Calculations on the band of the scissor of CH2 bonded to C and Si (one mode per cell) at the reacting site before the step O-H* + O-Si(nPr)Cl2* → (O)2Si(nPr)Cl* + HCl (earlier: Si(nPr)Cl3 binds at O-H and loses Cl as HCl) on a-SiO2 terminated by OH at an areal density of 4.1 nm⁻² (1.5 nm² cell) with rev-vdW-DF2 (remark: such values missed their lab check in r2SCAN+rVV10; one small patch, and a learned potential made the glass) yield an ω_harm of 1379 cm^-1. With r2SCAN+rVV10, we obtain for a loss peak (mostly the O-H stretch of hydrogen-bonded OH bonded to two Hf) in the infrared difference spectrum (after less before, reacting groups only, field normal to the surface, 20 cm-1 line width) of the step O-H* + TiCl4 → O-TiCl3* + HCl on hydroxylated monoclinic HfO2(-111), with 2.3 terminal OH and 2.3 bridging OH per nm² (1.3 nm² cell) (remark: such values missed their lab check in r2SCAN+rVV10; the product may have lower forms) an ω_harm of 3109 cm^-1. Calculations on the band of the Si-N stretch of NH2 bonded to Hf and Si (4 modes per cell) at the reacting site after the step N-HfCl3* + N2H4 → N-HfCl2(NHNH2)* + HCl (earlier: HfCl4 binds at N-H and loses Cl as HCl) on β-Si3N4(0001) with 6.0 NH2 and 6.0 NH per nm² (1.5 nm² cell) with PBEsol (remark: such values missed their lab check in r2SCAN+rVV10; the product may have lower forms) yield an intensity-weighted band center in the harmonic approximation of 787 cm^-1. With PBEsol, we obtain for the band of the bend of SiH bonded to two Ge and Si (one mode per cell) at the reacting site after the step SiH2* → SiH* + H* (bridging neighbouring atoms of two dimers in one row (Ge and Ge)) on otherwise clean Si(001)-2×1 with a top layer of Ge (2.4 nm² cell) (remark: the product may have lower forms) an ω_harm of 577 cm^-1. Calculations on the As-P pair (AsN–PN) in alpha-GaN (charge +1, C1 symmetry, local vibrational mode: the highest of 3, in a phonon gap) with RPBE at r2SCAN's lattice (remark: its lab check passed, but had no case like this) yield a harmonic vibrational wavenumber of 472 cm^-1. Calculations on the band of the symmetric Mo-Cl stretch of Cl bonded to three Mo (mixed with the symmetric W-Cl stretch of Cl bonded to Mo and W; one mode per cell) at the reacting site before the step WCl4* → WCl3* + Cl* (earlier: WCl5 dissociates at its bond to Cl) on Mo(110) (clean) (1.1 nm² cell) with PBEsol (remark: such values missed their lab check in r2SCAN+rVV10) yield an ω_harm of 303 cm^-1. With r2SCAN+rVV10, we obtain for the band of the symmetric Ru-C stretch of CH bonded to two C and Ru (one mode per cell) at the reacting site after the step RuCp2 → C10H9Ru* + H* (RuCp2 dissociates at a C-H bond of a ring) on p(2×2)-O on Ir(111) at a quarter monolayer in fcc hollows (1.0 nm² cell) (remark: such values missed their lab check in r2SCAN+rVV10; the product may have lower forms) an ω_harm of 325 cm^-1 and a harmonic band position after H → D exchange of 308 cm^-1. Calculations on N on O's site next to a vacancy of Zn in wurtzite ZnO (space group P63mc) (charge +1, C1 symmetry, local vibrational mode: the 2nd highest of 3, in a phonon gap) with HSE06 at r2SCAN's lattice (remark: its lab check passed, but had no case like this; the defect's name may not fit its relaxed structure) yield a harmonic vibrational wavenumber of 336 cm^-1.